Computed values

At the r2SCAN on HSE06 geometries level, a Mo_{Si} center in 4H-CSi (4H polytype, charge -1, spin 3/2, on the quasi-cubic site of Si, about Cs symmetry, nucleus: Si with 4 C at 1.85 to 1.92 Å, 3.12 Å from the atom with the most spin) (remark: the isotropic part lacks core polarization) shows an isotropic hyperfine constant a(²⁹Si) of -17.2 MHz and a ²⁹Si anisotropic HFCC A_aniso (A∥ = A_iso + 2A_aniso) of -0.73 MHz.